Simulation summary

When monoclinic Na2Zr6Ta3C6O6 in #12 is calculated with DFT-r2SCAN, the D_calc is 7.39 g/cc, the cohesion energy is 7.27 eV/atom and the D(EF) is 0.152 per eV per atom.
We ran DFT-r2SCAN on triclinic Li2Ba2(O2)3 in #2 and found that its D_calc is 4.63 g/cc, its E_compound − E_competing phases is 65 meV per atom and its cohesion energy is 4.23 eV/atom.
When triclinic Zn11SnTe8Se4 in #1 is calculated with r²SCAN+rVV10, the D_calc is 5.61 g/cc, the E_compound − E_competing phases is 70 meV per atom and the cohesion energy is 2.74 eV/atom.
When Sr2GeO4 in Fd-3m is calculated with DFT-r2SCAN, the D_calc is 4.97 g/cc, the E_compound − E_competing phases is 262 meV per atom and the cohesion energy is 5.17 eV/atom.